Relaxed structures from a DFT study of these cases:
- an O vacancy with added 2 H near the interface of orthorhombic HfO2(100) on amorphous SiO2
- an O vacancy near the interface of orthorhombic HfO2(100) on amorphous SiO2

They can include metastable forms and reference structures, such as a clean host or a free molecule. Learned potentials proposed many of the starting structures, and made any amorphous part.

A periodic cell (H2Hf50O173Si37, charge +4), relaxed in r2SCAN:
262
Lattice="11.2608 0 0 0.0512 11.2991 0 0 0 25.829" pbc="T T T"
O 11.134 10.222 0.04
O 6.673 1.089 0.129
O 2.84 6 0.059
O 4.894 7.673 0.247
O 9.241 1.903 0.287
O 0.337 6.76 0.288
O 7.218 8.85 0.279
O 2.441 10.929 0.338
O 4.835 4.172 0.377
Hf 9.044 4.09 0.94
Hf 2.35 1.83 0.971
Hf 1.081 4.972 1.001
Hf 3.561 9.347 1.14
Hf 11.235 8.57 1.175
Hf 6.78 10.706 1.236
Hf 5.848 2.794 1.306
Hf 4.589 5.889 1.265
Hf 10.392 0.605 1.416
Hf 8.166 7.372 1.384
O 8.726 10.702 1.745
O 4.188 1.609 1.781
O 10.845 3.695 1.839
O 6.525 6.187 1.848
O 1.849 8.424 1.848
O 0.913 1.081 2.446
O 7.625 3.323 2.395
O 1.98 3.369 2.442
O 5.301 10.052 2.402
O 3.094 5.559 2.547
O 9.857 7.905 2.528
O 8.823 5.585 2.571
O 6.431 1.028 2.703
O 4.122 7.875 2.694
O 10.976 10.182 2.666
O 0.666 6.137 2.924
O 5.24 4.047 2.983
O 7.457 8.599 3.013
O 2.996 10.672 2.987
O 9.737 1.621 3.105
Hf 4.583 0.523 3.599
Hf 0.217 2.835 3.609
Hf 7.003 5.104 3.616
Hf 2.367 7.294 3.598
Hf 9.202 9.666 3.686
Hf 7.892 1.812 3.99
Hf 3.388 4.065 3.96
Hf 10.214 6.298 4.002
Hf 5.618 8.558 3.981
Hf 1.238 10.839 3.967
O 3.459 1.973 4.448
O 10.272 4.234 4.508
O 5.783 6.496 4.479
O 1.234 8.757 4.486
O 8.027 11.059 4.513
O 0.486 1.286 5.022
O 7.243 3.565 5.027
O 2.727 5.804 5.05
O 9.501 8.09 5.042
O 5.013 10.326 5.028
O 1.64 3.545 5.2
O 8.399 5.824 5.218
O 10.647 10.35 5.237
O 6.11 1.305 5.283
O 3.935 8.047 5.327
O 9.095 2.03 5.745
O 4.629 4.253 5.692
O 0.153 6.532 5.706
O 6.892 8.808 5.714
O 2.443 11.05 5.717
Hf 2.283 1.804 6.245
Hf 4.554 6.292 6.248
Hf 11.283 8.623 6.236
Hf 9.044 4.083 6.254
Hf 6.799 10.871 6.263
Hf 10.297 0.638 6.58
Hf 5.831 2.882 6.616
Hf 1.328 5.123 6.591
Hf 8.057 7.425 6.593
Hf 3.625 9.655 6.629
O 10.865 3.979 7.142
O 6.37 6.244 7.142
O 1.868 8.531 7.111
O 8.62 10.791 7.141
O 4.085 1.793 7.194
O 0.807 1.167 7.601
O 3.103 5.666 7.63
O 9.832 7.96 7.635
O 7.603 3.452 7.694
O 5.381 10.228 7.68
O 10.978 10.196 7.819
O 6.469 1.198 7.916
O 1.954 3.405 7.892
O 8.743 5.689 7.853
O 4.194 8.009 8.015
O 0.723 6.266 8.328
O 9.724 1.752 8.404
O 5.258 3.999 8.388
O 7.466 8.532 8.394
O 3.03 10.827 8.372
Hf 2.375 7.431 8.795
Hf 4.705 0.659 8.927
Hf 0.144 2.921 8.883
Hf 6.955 5.207 8.883
Hf 9.138 9.74 8.871
Hf 1.175 10.906 9.121
Hf 3.442 4.019 9.231
Hf 10.136 6.468 9.188
Hf 7.89 1.909 9.297
Hf 5.664 8.722 9.359
O 1.246 8.829 9.692
O 10.346 4.417 9.832
O 5.717 6.6 9.751
O 8.043 11.181 9.831
O 3.494 1.985 9.944
O 0.569 1.346 10.17
O 2.787 5.861 10.188
O 9.568 8.181 10.25
O 5.061 10.486 10.309
O 7.323 3.72 10.382
O 8.378 5.987 10.447
O 10.612 10.455 10.364
O 6.159 1.493 10.593
O 1.651 3.611 10.555
O 4.032 8.229 10.891
O 4.646 4.273 11.005
O 0.118 6.636 11.034
O 9.2 2.236 11.089
O 6.956 8.921 11.074
O 2.161 10.975 11.055
Hf 4.534 6.309 11.365
Hf 0.073 8.759 11.42
Hf 2.169 1.69 11.52
Hf 9.083 4.272 11.467
Hf 1.366 5.278 11.649
Hf 6.765 10.957 11.65
Hf 10.156 0.569 11.741
Hf 8.16 7.538 11.935
Hf 6 3.017 12.047
Hf 3.329 9.776 12.184
O 1.811 8.465 12.308
O 6.264 6.29 12.367
H 0.479 1.463 12.529
O 10.985 4.156 12.488
O 8.529 11.158 12.467
O 2.878 6.052 12.83
O 3.451 0.825 12.892
O 9.833 8.267 12.86
O 8.833 5.748 12.999
O 10.997 10.387 12.987
O 6.081 1.223 13.086
O 5.199 10.274 13.108
O 7.658 3.65 13.18
O 1.982 3.44 13.264
O 4.6 3.345 13.448
O 7.284 8.071 13.732
Si 4.805 0.456 13.773
Si 0.407 3.688 13.885
Si 6.227 6.914 13.92
Si 10.284 9.337 14.033
Si 8.055 4.919 14.188
O 4.671 7.244 14.175
O 2.698 9.751 14.16
Si 3.316 3.574 14.349
Si 3.27 6.437 14.412
O 10.982 2.41 14.517
O 0.645 5.026 14.723
O 6.737 5.655 14.802
O 0.265 8.684 14.81
O 3.413 4.998 15.099
O 9.131 9.639 15.11
Si 1.816 8.901 15.223
O 2.365 7.375 15.307
O 4.691 0.663 15.379
O 2.892 2.457 15.428
O 9.034 4.786 15.462
H 0.459 5.136 15.683
O 0.307 0.243 15.891
Si 10.984 1.734 16.003
O 9.443 1.637 16.431
Si 4.073 1.834 16.364
O 9.405 7.321 16.367
O 5.094 3.093 16.531
Si 9.118 8.923 16.59
Si 9.437 5.753 16.742
O 1.745 9.561 16.712
O 0.552 2.732 16.982
Si 0.474 10.486 17.141
O 10.905 5.153 17.156
O 7.499 3.025 17.386
O 7.697 9.126 17.366
O 10.365 9.624 17.372
Si 8.745 2.124 17.804
Si 6.03 3.512 17.789
O 3.579 1.418 17.853
Si 11.158 3.777 18.044
O 8.591 5.477 18.055
O 6.059 5.088 18.183
O 0.622 0.14 18.442
O 8.287 0.822 18.61
O 9.827 3.044 18.606
Si 7.037 8.87 18.854
Si 7.32 5.758 18.995
O 5.531 2.646 19.056
O 5.43 8.999 19.144
O 7.322 7.335 19.222
Si 4.177 1.812 19.34
O 0.849 4.176 19.259
O 1.269 6.812 19.57
O 0.739 9.358 19.808
O 7.754 9.893 19.876
Si 0.345 10.902 19.942
Si 8.531 11.296 19.982
O 4.556 0.462 20.116
Si 1.213 5.358 20.285
O 10.066 11.024 20.304
O 3.27 2.66 20.402
O 7.496 5.047 20.428
Si 1.553 8.15 20.445
O 3.113 8.555 20.444
Si 4.709 8.717 20.587
O 2.681 5.132 20.895
O 1.103 0.409 21.07
O 7.948 0.92 21.168
O 5.114 4.324 21.213
O 5.3 7.388 21.312
Si 3.589 3.918 21.407
O 0.187 5.435 21.55
Si 4.669 0.13 21.701
Si 6.615 4.595 21.703
O 5.062 9.863 21.687
O 0.908 7.925 21.929
O 7.256 3.247 22.287
Si 7.235 1.647 22.378
O 3.291 0.391 22.47
Si 1.711 0.619 22.532
O 5.738 1.057 22.479
Si 0.388 6.581 22.686
O 6.525 5.733 22.864
Si 5.516 6.997 22.863
O 3.342 3.716 23.012
O 1.405 2.09 23.155
O 4.094 6.705 23.585
O 10.316 6.686 23.596
O 1.19 10.851 23.631
O 8.072 1.344 23.747
O 1.586 6.244 23.715
O 6.184 8.198 23.75
Si 2.495 2.871 24.09
Si 2.795 6.936 24.528
O 3.363 1.827 24.983
O 2.61 8.435 25.142
Si 7.881 1.911 25.216
Si 10.134 6.402 25.185
Si 5.844 8.679 25.228
Si 1.108 11.059 25.209
O 1.832 3.573 25.474
O 10.638 4.77 25.506
O 7.389 3.414 25.587
O 5.168 10.106 25.619
O 0.568 1.231 25.743
O 8.599 5.864 25.789
O 9.641 7.946 25.802

A periodic cell (H2Hf50O173Si37, charge +4), relaxed in r2SCAN:
262
Lattice="11.2608 0 0 0.0512 11.2991 0 0 0 25.829" pbc="T T T"
O 11.141 10.222 0.043
O 6.679 1.092 0.138
O 2.861 6.002 0.057
O 4.922 7.664 0.238
O 9.245 1.909 0.291
O 0.355 6.764 0.294
O 7.237 8.853 0.275
O 2.447 10.928 0.335
O 4.841 4.169 0.386
Hf 9.054 4.094 0.946
Hf 2.355 1.827 0.98
Hf 1.098 4.976 1.014
Hf 3.572 9.342 1.128
Hf 11.246 8.573 1.185
Hf 6.786 10.703 1.236
Hf 5.852 2.792 1.317
Hf 4.601 5.89 1.27
Hf 10.393 0.606 1.419
Hf 8.174 7.371 1.386
O 8.731 10.704 1.749
O 4.193 1.606 1.787
O 10.856 3.693 1.843
O 1.863 8.419 1.844
O 6.538 6.179 1.851
O 7.633 3.317 2.404
O 1.985 3.361 2.45
O 5.302 10.045 2.393
O 0.916 1.077 2.452
O 3.094 5.55 2.543
O 9.864 7.9 2.532
O 8.833 5.578 2.568
O 6.433 1.02 2.712
O 4.135 7.858 2.676
O 10.98 10.179 2.664
O 0.674 6.132 2.926
O 5.245 4.042 2.99
O 7.462 8.599 3.005
O 2.997 10.665 2.985
O 9.742 1.617 3.111
Hf 4.582 0.513 3.602
Hf 0.22 2.828 3.614
Hf 7.011 5.094 3.62
Hf 2.382 7.288 3.596
Hf 9.211 9.66 3.687
Hf 7.894 1.804 3.999
Hf 3.39 4.055 3.962
Hf 10.22 6.289 4.001
Hf 5.623 8.549 3.969
Hf 1.238 10.835 3.967
O 3.46 1.963 4.45
O 10.274 4.223 4.512
O 5.785 6.486 4.478
O 1.231 8.748 4.472
O 8.034 11.048 4.519
O 0.488 1.28 5.034
O 7.245 3.556 5.035
O 9.504 8.078 5.038
O 5.017 10.31 5.014
O 2.728 5.791 5.052
O 1.645 3.531 5.203
O 8.404 5.811 5.207
O 10.644 10.346 5.232
O 6.122 1.292 5.296
O 3.929 8.033 5.298
O 4.634 4.243 5.691
O 0.151 6.513 5.704
O 6.899 8.794 5.698
O 2.438 11.038 5.71
O 9.098 2.017 5.754
Hf 4.549 6.287 6.247
Hf 11.297 8.608 6.223
Hf 2.279 1.791 6.252
Hf 9.052 4.069 6.259
Hf 6.807 10.85 6.255
Hf 10.302 0.633 6.593
Hf 5.822 2.878 6.619
Hf 1.319 5.102 6.596
Hf 8.056 7.404 6.579
Hf 3.613 9.633 6.613
O 10.875 3.946 7.143
O 6.368 6.233 7.129
O 1.876 8.492 7.089
O 4.103 1.75 7.16
O 8.619 10.793 7.169
O 0.807 1.153 7.624
O 3.102 5.636 7.639
O 9.835 7.939 7.627
O 5.373 10.203 7.645
O 7.6 3.426 7.696
O 8.729 5.671 7.83
O 10.998 10.168 7.782
O 6.496 1.152 7.943
O 1.966 3.38 7.902
O 4.195 7.972 7.986
O 0.717 6.235 8.321
O 3.028 10.808 8.347
O 9.727 1.736 8.437
O 5.238 3.982 8.384
O 7.468 8.546 8.37
Hf 2.376 7.392 8.798
Hf 9.185 9.678 8.83
Hf 4.711 0.63 8.876
Hf 0.157 2.907 8.923
Hf 6.947 5.186 8.875
Hf 1.175 10.878 9.124
Hf 10.124 6.416 9.185
Hf 7.877 1.933 9.306
Hf 3.404 4.072 9.256
Hf 5.663 8.682 9.334
O 5.748 6.588 9.729
O 1.265 8.798 9.664
O 10.251 4.358 9.775
O 3.531 1.982 9.896
O 8.256 11.212 9.996
O 0.571 1.317 10.219
O 2.788 5.883 10.228
O 9.529 8.135 10.232
O 5.085 10.464 10.242
O 10.655 10.341 10.294
O 7.298 3.7 10.38
O 8.336 5.975 10.445
O 6.164 1.461 10.616
O 1.658 3.622 10.593
O 4.061 8.217 10.879
O 4.657 4.236 11.006
O 0.062 6.575 10.986
O 2.222 10.956 11.013
O 9.128 2.205 11.146
O 6.922 8.903 11.065
Hf 4.554 6.283 11.349
Hf 2.267 1.688 11.387
Hf 0.066 8.661 11.382
Hf 9.05 4.269 11.456
Hf 9.715 0.348 11.553
Hf 6.599 10.92 11.681
Hf 1.35 5.384 11.884
Hf 8.127 7.545 11.962
Hf 5.982 3.019 12.105
Hf 3.25 9.689 12.179
O 1.773 8.373 12.264
O 10.925 3.976 12.382
O 6.218 6.3 12.452
H 0.503 1.629 12.636
O 8.32 10.981 12.606
O 9.816 8.341 12.843
O 3.406 0.924 12.898
O 3.122 6.103 12.864
O 10.905 10.546 12.909
O 8.875 5.759 12.976
O 6 1.224 13.118
O 5.11 10.287 13.085
O 2.006 3.449 13.238
O 7.681 3.663 13.187
Si 0.424 2.958 13.346
O 4.61 3.437 13.522
O 0.761 5.899 13.709
Si 4.708 0.461 13.792
O 7.29 8.054 13.769
H 11.129 6.097 14.007
Si 6.241 6.89 14.025
Si 10.271 9.465 13.982
O 2.716 9.819 14.141
Si 8.139 4.922 14.195
Si 3.281 3.601 14.389
Si 3.28 6.466 14.494
O 4.746 7.196 14.499
O 11.008 2.612 14.696
O 0.278 8.846 14.742
O 6.84 5.631 14.854
O 9.134 9.706 15.094
O 3.217 5.004 15.164
Si 1.827 8.98 15.199
O 2.368 7.466 15.317
O 4.631 0.635 15.401
O 2.859 2.442 15.425
O 9.193 4.839 15.409
O 0.34 0.338 15.909
Si 11.027 1.825 16.116
O 9.502 7.373 16.322
Si 4.033 1.828 16.373
O 9.48 1.695 16.512
O 5.069 3.079 16.517
Si 9.156 8.961 16.556
Si 9.528 5.801 16.714
O 1.753 9.624 16.696
O 0.596 2.753 17.137
Si 0.491 10.544 17.131
O 10.934 5.219 17.251
O 7.725 9.114 17.337
O 7.489 3.069 17.381
O 10.374 9.694 17.355
Si 6.005 3.526 17.767
O 3.548 1.434 17.869
Si 8.748 2.208 17.855
O 8.522 5.558 17.924
Si 11.172 3.856 18.112
O 6.009 5.105 18.153
O 0.655 0.164 18.453
O 8.268 0.911 18.663
O 9.805 3.15 18.659
Si 7.057 8.891 18.824
Si 7.292 5.779 18.921
O 5.514 2.665 19.042
O 5.456 9.063 19.14
O 7.285 7.35 19.208
Si 4.16 1.838 19.346
O 0.872 4.212 19.337
O 1.343 6.859 19.609
O 0.729 9.382 19.834
O 7.815 9.896 19.831
Si 0.362 10.936 19.946
Si 8.49 0.022 19.985
O 4.54 0.492 20.128
O 7.501 5.051 20.347
Si 1.252 5.407 20.325
O 10.085 11.089 20.303
O 3.27 2.69 20.421
Si 1.59 8.207 20.474
O 3.138 8.666 20.47
Si 4.744 8.787 20.588
O 2.709 5.169 20.961
O 1.126 0.433 21.077
O 7.923 0.856 21.217
O 5.138 4.328 21.216
O 5.297 7.434 21.302
Si 3.611 3.936 21.43
Si 6.653 4.613 21.649
O 0.2 5.501 21.566
Si 4.684 0.174 21.713
O 5.141 9.919 21.69
O 0.955 7.98 21.965
O 7.32 3.273 22.229
Si 7.238 1.678 22.378
O 3.302 0.375 22.494
Si 1.725 0.628 22.543
O 5.714 1.153 22.482
Si 0.415 6.633 22.705
O 6.575 5.766 22.799
Si 5.543 7.012 22.84
O 3.379 3.719 23.037
O 1.43 2.101 23.167
O 4.133 6.691 23.579
O 10.34 6.725 23.612
O 1.187 10.863 23.633
O 1.613 6.263 23.721
O 6.206 8.204 23.741
O 8.063 1.378 23.752
Si 2.52 2.876 24.105
Si 2.835 6.938 24.525
O 3.38 1.825 24.997
O 2.653 8.437 25.136
Si 7.882 1.923 25.227
Si 10.151 6.409 25.192
Si 5.864 8.678 25.221
Si 1.11 11.063 25.212
O 1.851 3.574 25.488
O 10.653 4.778 25.512
O 7.391 3.424 25.603
O 5.184 10.103 25.613
O 0.573 1.234 25.751
O 8.613 5.866 25.786
O 9.654 7.948 25.815

A periodic cell (H2Hf50O173Si37, charge +1, net moment 1 μB), relaxed in r2SCAN:
262
Lattice="11.2608 0 0 0.0512 11.2991 0 0 0 25.829" pbc="T T T"
O 11.139 10.245 0.03
O 6.687 1.101 0.131
O 2.86 6.028 0.125
O 4.924 7.669 0.222
O 9.259 1.913 0.28
O 0.337 6.778 0.29
O 7.232 8.867 0.276
O 4.852 4.16 0.399
O 2.43 10.929 0.377
Hf 2.395 1.854 0.936
Hf 9.066 4.124 0.928
Hf 1.086 4.972 0.925
Hf 3.537 9.308 1.062
Hf 11.24 8.588 1.165
Hf 6.793 10.714 1.242
Hf 5.872 2.809 1.33
Hf 4.604 5.889 1.262
Hf 10.417 0.63 1.424
Hf 8.19 7.395 1.386
O 8.745 10.724 1.745
O 4.216 1.62 1.779
O 10.859 3.706 1.826
O 6.541 6.205 1.857
O 1.844 8.436 1.867
O 0.939 1.113 2.445
O 7.662 3.341 2.397
O 2.013 3.415 2.422
O 5.311 10.076 2.389
O 9.882 7.925 2.535
O 3.198 5.591 2.631
O 8.85 5.607 2.566
O 6.458 1.039 2.71
O 4.14 7.91 2.654
O 10.995 10.209 2.663
O 0.71 6.139 2.931
O 5.283 4.02 3.019
O 7.476 8.636 2.999
O 3.011 10.702 3.023
O 9.761 1.641 3.107
Hf 4.588 0.539 3.588
Hf 0.26 2.866 3.59
Hf 7.023 5.125 3.619
Hf 2.399 7.321 3.592
Hf 9.228 9.688 3.688
Hf 7.913 1.835 3.992
Hf 3.416 4.09 3.991
Hf 10.256 6.31 3.994
Hf 5.627 8.585 3.952
Hf 1.256 10.864 3.967
O 3.477 1.992 4.455
O 10.292 4.248 4.498
O 5.8 6.521 4.475
O 1.248 8.777 4.495
O 8.054 11.08 4.512
O 0.505 1.319 5.019
O 7.265 3.588 5.035
O 9.524 8.109 5.036
O 5.038 10.347 5.012
O 2.737 5.838 5.092
O 1.661 3.576 5.199
O 8.426 5.842 5.205
O 10.666 10.37 5.239
O 6.141 1.327 5.293
O 3.939 8.079 5.275
O 9.119 2.051 5.742
O 4.646 4.28 5.716
O 0.159 6.544 5.713
O 6.909 8.824 5.692
O 2.45 11.078 5.728
Hf 2.295 1.837 6.249
Hf 9.072 4.103 6.25
Hf 0.057 8.634 6.24
Hf 4.564 6.345 6.26
Hf 6.818 10.889 6.257
Hf 10.321 0.663 6.578
Hf 5.848 2.903 6.63
Hf 1.356 5.156 6.624
Hf 8.079 7.442 6.575
Hf 3.638 9.677 6.602
O 10.888 3.99 7.144
O 6.4 6.245 7.123
O 1.908 8.543 7.112
O 8.639 10.826 7.133
O 4.099 1.796 7.188
O 0.833 1.179 7.602
O 9.847 7.978 7.624
O 5.383 10.255 7.645
O 7.638 3.454 7.691
O 3.133 5.698 7.658
O 8.766 5.705 7.838
O 10.993 10.216 7.801
O 6.481 1.211 7.926
O 1.973 3.433 7.894
O 4.266 7.992 7.915
O 0.745 6.306 8.328
O 7.484 8.586 8.344
O 9.742 1.758 8.404
O 5.29 3.998 8.402
O 3.043 10.801 8.383
Hf 2.455 7.471 8.825
Hf 4.706 0.672 8.926
Hf 0.177 2.925 8.893
Hf 6.984 5.215 8.874
Hf 9.16 9.753 8.853
Hf 1.184 10.883 9.122
Hf 10.165 6.469 9.181
Hf 7.904 1.92 9.299
Hf 3.461 4.063 9.273
Hf 5.687 8.733 9.312
O 1.192 8.813 9.646
O 10.334 4.398 9.805
O 5.884 6.677 9.752
O 8.071 11.195 9.837
O 3.476 1.955 9.947
O 0.571 1.321 10.157
O 2.619 5.841 10.195
O 9.535 8.18 10.224
O 5.095 10.479 10.263
O 7.314 3.725 10.395
O 8.404 5.97 10.44
O 10.611 10.438 10.35
O 6.159 1.495 10.597
O 1.63 3.597 10.601
O 3.903 8.183 10.643
O 9.2 2.236 11.08
O 4.598 4.183 11.074
O 11.283 6.598 11.061
O 6.941 8.934 11.067
O 2.142 10.934 11.088
Hf 4.487 6.263 11.207
Hf 0.064 8.711 11.399
Hf 2.151 1.692 11.515
Hf 9.096 4.27 11.454
Hf 6.736 10.957 11.638
Hf 10.12 0.543 11.715
Hf 1.373 5.323 11.698
Hf 8.121 7.525 11.904
Hf 5.988 3.007 12.069
Hf 3.223 9.656 12.19
O 1.755 8.34 12.266
O 6.186 6.288 12.357
H 0.426 1.478 12.516
O 10.971 4.132 12.494
O 8.497 11.167 12.473
O 9.792 8.278 12.844
O 3.407 0.913 12.923
O 2.955 6.055 12.854
O 8.82 5.748 12.987
O 5.124 10.267 13.046
O 10.981 10.399 12.977
O 6.04 1.196 13.089
O 7.675 3.628 13.191
O 1.991 3.447 13.291
O 4.651 3.366 13.544
Si 4.741 0.434 13.747
O 7.264 8.045 13.713
Si 0.412 3.696 13.88
Si 6.196 6.891 13.902
Si 10.268 9.342 14.004
Si 8.057 4.913 14.171
O 2.722 9.77 14.168
Si 3.322 3.583 14.37
Si 3.294 6.442 14.434
O 4.702 7.25 14.365
O 11.016 2.434 14.569
O 0.594 5.068 14.687
O 6.746 5.64 14.79
O 0.248 8.715 14.806
O 3.36 4.999 15.145
O 9.12 9.638 15.101
Si 1.818 8.914 15.183
O 2.323 7.372 15.276
O 4.676 0.64 15.369
O 2.886 2.463 15.456
O 9.042 4.787 15.454
H 0.525 5.17 15.655
O 0.335 0.252 15.911
Si 11.017 1.741 16.035
Si 4.079 1.815 16.348
O 9.419 7.32 16.375
O 9.473 1.625 16.465
O 5.105 3.073 16.527
Si 9.123 8.924 16.574
Si 9.445 5.748 16.728
O 1.738 9.533 16.704
O 0.565 2.726 17.046
Si 0.488 10.466 17.135
O 10.904 5.149 17.179
O 7.515 3.036 17.362
O 7.699 9.119 17.36
O 10.356 9.635 17.369
Si 8.747 2.131 17.811
Si 6.042 3.508 17.77
O 3.607 1.401 17.85
O 8.59 5.477 18.041
Si 11.151 3.786 18.077
O 6.063 5.082 18.178
O 0.649 0.106 18.448
O 8.246 0.846 18.623
O 9.814 3.05 18.632
Si 7.036 8.861 18.843
O 5.563 2.64 19.043
Si 7.326 5.754 18.986
O 5.429 8.976 19.144
O 7.328 7.331 19.219
Si 4.212 1.8 19.329
O 0.818 4.187 19.31
O 1.284 6.808 19.618
O 0.718 9.344 19.854
O 7.742 9.893 19.864
Si 0.342 10.895 19.947
Si 8.462 0 19.978
O 4.613 0.455 20.099
Si 1.214 5.357 20.339
O 10.052 11.029 20.264
O 3.302 2.645 20.39
O 7.509 5.049 20.421
O 3.118 8.577 20.446
Si 1.561 8.154 20.487
Si 4.716 8.707 20.597
O 2.686 5.098 20.921
O 1.062 0.426 21.079
O 7.943 0.896 21.188
O 5.126 4.329 21.171
O 5.286 7.377 21.326
Si 3.614 3.893 21.418
O 0.205 5.447 21.611
Si 4.677 0.123 21.691
Si 6.617 4.599 21.693
O 5.095 9.861 21.678
O 0.944 7.928 21.974
O 7.255 3.241 22.261
O 3.276 0.361 22.4
Si 7.23 1.645 22.39
Si 1.71 0.646 22.53
O 5.73 1.06 22.482
Si 0.42 6.594 22.753
O 6.518 5.724 22.857
Si 5.501 6.989 22.887
O 3.424 3.673 23.018
O 1.436 2.138 23.103
O 4.096 6.695 23.617
O 10.329 6.725 23.623
O 1.195 10.894 23.638
O 6.202 8.195 23.739
O 8.071 1.357 23.751
O 1.611 6.253 23.776
Si 2.539 2.85 24.102
Si 2.814 6.97 24.606
O 3.328 1.742 24.951
O 2.648 8.497 25.117
Si 7.894 1.924 25.23
Si 10.134 6.434 25.222
Si 5.867 8.691 25.221
Si 1.127 11.082 25.223
O 1.877 3.585 25.453
O 10.631 4.787 25.484
O 7.41 3.43 25.579
O 5.192 10.118 25.591
O 0.578 1.254 25.746
O 8.589 5.895 25.789
O 9.636 7.984 25.809
